Calculated properties

formula & system & theory & remark & result \\
\hline
an adlayer of NH3 on Si/Ti-terminated Ti5Si3(0001) & 1.44 nm² cell & optB88-vdW//rev-vdW-DF2 & not checked against measurements; its magnetic state may differ from rev-vdW-DF2's; the program warned about an electronic state & integral adsorption energy per adsorbate at 5.6 nm⁻² (negative if bound) -0.94 eV \\
an adlayer of NH3 on Si/Ti-terminated C54-TiSi2(131) (axes a < b < c) & 1.11 nm² cell & optB88-vdW//rev-vdW-DF2 & not checked against measurements; at best metastable in rev-vdW-DF2; a forced packing, past saturation & integral adsorption energy per adsorbate at 7.2 nm⁻² (negative if bound) -0.56 eV \\
ethylbenzene-covered Mo(110) & 1.75 nm² cell, PhEt: ethylbenzene & optB88-vdW//rev-vdW-DF2 & not checked against measurements; at best metastable in rev-vdW-DF2; a forced packing, past saturation & integral adsorption energy per adsorbate at 3.4 nm⁻² (negative if bound) -1.31 eV \\
adlayer of NH₃ on the Al-terminated (100) surface of RuAl & surface cell area 1.07 nm² & r2SCAN+rVV10//rev-vdW-DF2 & not checked against measurements; at best metastable in rev-vdW-DF2; the program warned about an electronic state & integral adsorption energy per adsorbate at 8.4 nm⁻² (negative if bound) -0.56 eV \\
adlayer of vtms on Al-terminated θ-CuAl2(001) & 1.83 nm² cell, vtms: vinyltrimethylsilane, SiC5H12 & optB88-vdW//rev-vdW-DF2 & not checked against measurements & integral adsorption energy per adsorbate at 0.5 nm⁻² (negative if bound) -1.56 eV; integral adsorption energy per adsorbate at 1.1 nm⁻² (negative if bound) -1.62 eV; integral adsorption energy per adsorbate at 1.6 nm⁻² (negative if bound) -1.66 eV; integral adsorption energy per adsorbate at 2.2 nm⁻² (negative if bound) -1.68 eV; integral adsorption energy per adsorbate at 2.7 nm⁻² (negative if bound) -1.65 eV \\
adlayer of AlF on the Al-terminated (110) surface of Al₃Ta & surface cell area 1.4 nm² & rev-vdW-DF2 & not checked against measurements; at best metastable in rev-vdW-DF2 & integral adsorption energy per adsorbate at 8.6 nm⁻² (negative if bound) -1.80 eV; integral adsorption energy per adsorbate at 12.9 nm⁻² (negative if bound) -1.70 eV \\
C₆H₆ adlayer on the Mo/N-terminated β-Mo₂N(001) surface & surface cell area 1.08 nm² & r2SCAN+rVV10//rev-vdW-DF2 & not checked against measurements; at best metastable in rev-vdW-DF2 & integral adsorption energy per adsorbate at 2.8 nm⁻² (negative if bound) -1.97 eV \\
an adlayer of AlCl on W(110) & 1.14 nm² cell & RPBE//rev-vdW-DF2 & not checked against measurements; a forced packing, past saturation & integral adsorption energy per adsorbate at 13.2 nm⁻² (negative if bound) -1.59 eV \\